## Ru(acac)3/purge/O2/purge/H2/purge recipe for thermal ALD of Ru on Ru(10-15), doses: 10 Pa for 2 s then 100 Pa for 10 s then 100 Pa for 10 s, with 5 s purges, acac: acetylacetonate
a mean-field microkinetic model on optB88-vdW//rev-vdW-DF2 (worse than guessing on published processes) results
remark: this model missed its lab check; every site acts as a step edge in the model; the precursor already loosens a ligand as it lands; the model has no sink for the precursor's carbon, so any that stays limits growth; no sign that the precursor is stable
maximum ALD window temperature in a 50–400 °C scan: 400 °C

## thermal ALD of Rh on Rh(111) using sequential Rh(acac)(cod), NH3 and H2 pulses, doses: 10 Pa for 2 s then 100 Pa for 10 s then 100 Pa for 10 s, with 5 s purges, acac: acetylacetonate, cod: 1,5-cyclooctadiene
a mean-field microkinetic model on optB88-vdW//rev-vdW-DF2 (worse than guessing on published processes) results
remark: this model missed its lab check; the model has no sink for the precursor's carbon, so any that stays limits growth; no sign that the precursor is stable
maximum ALD window temperature in a 50–400 °C scan: 400 °C

## thermal-mode ALD of MoSi2, step 1 Mo(C6H6)2, step 2 SiH4, step 3 H2, on the Si-terminated tetragonal MoSi2(112) growth surface, doses: 10 Pa for 2 s then 100 Pa for 10 s then 100 Pa for 10 s, with 5 s purges
a mean-field microkinetic model on optB88-vdW//rev-vdW-DF2 (worse than guessing on published processes) results
remark: this model missed its lab check; the model has no sink for the precursor's carbon, so any that stays limits growth; no sign that the precursor is stable; saturation is unsure, as dense layers rebuild the surface
maximum ALD window temperature in a 50–400 °C scan: 400 °C

## thermal ALD of Mo on Mo(110) from Mo(CH2CHCHCH2)3, then O2, then H2, doses: 10 Pa for 2 s then 100 Pa for 10 s then 100 Pa for 10 s, with 5 s purges
a mean-field microkinetic model on optB88-vdW//rev-vdW-DF2 (worse than guessing on published processes) results
remark: this model missed its lab check; depends on steps whose barriers are unknown; the precursor already loosens a ligand as it lands; the model has no sink for the precursor's carbon, so any that stays limits growth; no sign that the precursor is stable; saturation is unsure, as dense layers rebuild the surface
maximum ALD window temperature in a 50–400 °C scan: 400 °C

## thermal ALD of RhAl on Al/Rh-terminated RhAl(110) from RhCp(CO)2, then Al(CH3)3, then H2, doses: 10 Pa for 2 s then 100 Pa for 10 s then 100 Pa for 10 s, with 5 s purges
a mean-field microkinetic model on r2SCAN+rVV10//rev-vdW-DF2 (worse than guessing on published processes) results
remark: this model missed its lab check; the model has no sink for the precursor's carbon, so any that stays limits growth; no sign that the precursor is stable
maximum ALD window temperature in a 50–400 °C scan: 325 °C

## thermal atomic layer deposition of iridium on the Ir(211) surface from IrCp(C2H4)2 followed by H2O, doses: 10 Pa for 2 s then 100 Pa for 10 s, with 5 s purges
a mean-field microkinetic model on rev-vdW-DF2 (worse than guessing on published processes) results
remark: this model missed its lab check; every site acts as a step edge in the model; the precursor already loosens a ligand as it lands; the model has no sink for the precursor's carbon, so any that stays limits growth; no sign that the precursor is stable; rests on which adsorbates are assumed to crowd each other; the precursor may go on decomposing, so the real window may end far lower; the film may be impure
maximum ALD window temperature in a 50–400 °C scan: 400 °C

## thermal ALD of RhSi on Si-terminated MnP-type RhSi(011) (axes b < a < c) from RhF6, then SiH4, then H2, doses: 10 Pa for 2 s then 100 Pa for 10 s then 100 Pa for 10 s, with 5 s purges
a mean-field microkinetic model on RPBE//rev-vdW-DF2 (worse than guessing on published processes) results
remark: this model missed its lab check; some by-products' volatility is assumed; saturation is unsure, as dense layers rebuild the surface; a dose's limit may be the assumed depth at some temperatures; near this end, etching may be this functional's error
maximum ALD window temperature in a 50–400 °C scan: 325 °C

## thermal ALD of CoSi on Co/Si-terminated CoSi(100) using the pulse sequence Co(acac)3/Si2Cl6/H2, doses: 10 Pa for 2 s then 100 Pa for 10 s then 100 Pa for 10 s, with 5 s purges, acac: acetylacetonate
a mean-field microkinetic model on rev-vdW-DF2 (worse than guessing on published processes) results
remark: this model missed its lab check; the model has no sink for the precursor's carbon, so any that stays limits growth; no sign that the precursor is stable; some by-products' volatility is assumed; rests on which adsorbates are assumed to crowd each other; the precursor may go on decomposing, so the real window may end far lower; the film may be impure
maximum ALD window temperature in a 50–400 °C scan: 325 °C